DFT results

tetragonal Hf4FeIr3 in I4/mmm, tetragonal
functional: PBEsol
remark: doubtful: the result may have an error that comes from the set-up or the analysis
bulk modulus B0: 185 GPa

monoclinic LiMgAg2Au3 in C2, monoclinic
functional: r2SCAN
bulk modulus B0: 84 GPa

orthorhombic CuIrNiAl in Pmmm, orthorhombic
functional: PBEsol
bulk modulus B0: 220 GPa

monoclinic Li2CdPbO4 in P2/m, monoclinic
functional: MACE-MPA-0 (machine-learned potential)
bulk modulus B0: 74 GPa

tetragonal TlNa2AgO2 in I4/mmm, tetragonal
functional: LDA
bulk modulus B0: 58 GPa

monoclinic Ca4SnGeS6 in C2/m, monoclinic
functional: SevenNet-l3i5 (machine-learned potential)
bulk modulus B0: 53 GPa

monoclinic Sc4SiGe3 in Cm, monoclinic
functional: r2SCAN
bulk modulus B0: 100 GPa

Sc4ZnC2Pb in P-6m2
functional: PBEsol
bulk modulus B0: 86 GPa